PtP2O6 [Pmna], holes
functional: HSE06 + SOC
remark: The holes are so heavy that they may hop rather than move in bands, which the calculation assumes
Seebeck coefficient α for a doping density of 1e+18/cm³ at room temperature: 756 μV/K
Seebeck coefficient α for a doping density of 1e+19/cm³ at room temperature: 558 μV/K
Seebeck coefficient α for a doping density of 1e+20/cm³ at room temperature: 359 μV/K
Seebeck coefficient α for a doping density of 1e+21/cm³ at room temperature: 162 μV/K